Simulation summary

Calculations on an inhibitor layer of HCOOH (bound by HCOOH → CHO2* + ½ H2) on Mo (110), bare (1.54 nm² cell) with rev-vdW-DF2//r2SCAN+rVV10 (remark: r2SCAN+rVV10 missed its lab check on layers' densities and losses) yield a reaction energy per added molecule (from 0 to 0.7 per nm²) of -2.19 eV, a reaction energy per added molecule (from 0.7 to 1.3 per nm²) of -2.24 eV, a reaction energy per added molecule (from 1.3 to 2 per nm²) of -2.10 eV, a reaction energy per added molecule (from 2 to 2.6 per nm²) of -2.22 eV, a reaction energy per added molecule (from 2.6 to 3.9 per nm²) of -2.03 eV and a reaction energy per added molecule (from 3.9 to 5.2 per nm²) of -1.99 eV.